Compound  Space group  Case  Method  Remark  Result
BiIn3Se6  P21/m  -  r²SCAN  -  a 11.28 angstrom; b 4.059 angstrom; lattice parameter c 13.35 angstrom; ρ<sub>calc</sub> 6.076 g/cc; nearest-neighbor distance averaged over all atoms 2.658 angstrom; conventional-cell β 113.3 degrees
YSc<sub>2</sub>Al<sub>3</sub>N<sub>6</sub>  P-3m1, #164  neutral vacant scandium site (Va<sub>Sc</sub>), vs. pure elements, 48 atoms/cell  r²SCAN+rVV10  -  E<sub>form</sub> 9.94 eV
Co2GaGe2  P-3m1  (0001) surface, 14.1 Å film  r²SCAN+rVV10  -  DOS near E<sub>F</sub> (about ±0.2 eV) 0.397 states/eV per atom
LaTaN<sub>2</sub>O  Pmc2<sub>1</sub>, #26  (110) facet, 9.9 Å thick film  HSE  -  EA 3.29 eV
Rh<sub>4</sub>NiZn  C2/m, #12  (010) facet, 3.9 Å thick film  r²SCAN  -  E<sub>vac</sub> − E<sub>F</sub> 4.25 eV
La<sub>2</sub>YRhPd<sub>2</sub>Sn<sub>3</sub>  Amm2, #38  -  r²SCAN  -  a 4.113 angstrom; b 13.25 angstrom; lattice parameter c 7.593 angstrom; ρ<sub>calc</sub> 8.335 g/cc; nearest-neighbor distance averaged over all atoms 2.899 angstrom; min. internuclear distance 2.768 angstrom
MgZr<sub>3</sub>Ni<sub>8</sub>  Cm, #8  neutral vacant nickel site (Va<sub>Ni</sub>) (site 4 of 4), vs. pure elements, 36 atoms/cell  PET-OMat-S (machine-learned potential)  -  E<sub>form</sub> 2.21 eV
La3Pt4Ge2  C2/m  -  GGA-PBEsol  -  Θ<sub>D</sub> (elastic) 180.8 K
Mg<sub>4</sub>Au<sub>3</sub>Ga  P4/mmm, #123  (110) facet, 4.6 Å thick film  r²SCAN  -  E<sub>vac</sub> − E<sub>F</sub> 3.96 eV
Hf3Au5  P4/mmm  neutral Au-on-Hf antisite (10-fold site), 32-atom cell, Au-rich  r²SCAN  -  E<sub>form</sub> 0.00 eV
Rh<sub>3</sub>Pt  P6<sub>3</sub>/mmc, #194  (0001) facet, 8.8 Å thick film  HISS  doubtful: it includes the strain energy of another functional's geometry  surface formation energy 1.87 J m⁻²
Pt7Cu  Fm-3m  -  LDA  -  DOS near E<sub>F</sub> (about ±0.4 eV) 1.115 states/eV per atom
Th<sub>2</sub>Pd<sub>2</sub>In  P4/mbm, #127  (100) facet, 11.7 Å thick film  HSE  doubtful: it includes the strain energy of another functional's geometry  surface formation energy 1.56 J m⁻²
Ca<sub>2</sub>MgCu<sub>4</sub>  I4/mcm, #140  scandium on the magnesium site (Sc<sub>Mg</sub>), 1 out of 4  LDA  doubtful: it includes the strain energy of another functional's geometry  substitution energy -0.10 eV
hafnium diselenide  R-3m, #166  two-dimensional (2D) nanosheet, 1-layer slab  PET-OMAD-S+D3(BJ) (machine-learned potential)  -  energy of cleavage 0.64 J m⁻²
ZnPbF6  R-3  (10-10) surface, 7.6 Å film  HISS+SOC  -  ionisation energy 10.68 eV